Within r²SCAN, Hf2Ta2C2AsP (P-6m2, hexagonal) is found to have a formation energy of -1.00 eV atom⁻¹.

Within r²SCAN+rVV10, CuBi (Pmma) is found to have a formation energy of 0.08 eV atom⁻¹.

Within r²SCAN+rVV10, Mg(C2H3O2)2·2H2O (C2/c, monoclinic) is found to have a formation energy of -1.00 eV atom⁻¹.

Within r²SCAN, RuAs3 (Im-3, cubic) is found to have a formation energy of -0.23 eV atom⁻¹.

Ca3Ta2N4 (P-3m1, trigonal) was studied in PBEsol, where its formation energy equals -1.20 eV atom⁻¹.

Within r²SCANh, YTiTaO6 (P21/c, monoclinic) is found to have a formation energy of -3.52 eV atom⁻¹.

Within r²SCAN+rVV10, Cs4HgCdSn2 (Pmma, orthorhombic) is found to have a formation energy of -0.34 eV atom⁻¹.

Within r²SCAN, BaCaSi4 (I-4m2, tetragonal) is found to have a formation energy of -0.37 eV atom⁻¹.